Calculated properties

## monoclinic Bi2B3O10P (C2, No. 5)
DFT-r2SCAN results
first-step weight loss due to O2 release: 3.7 %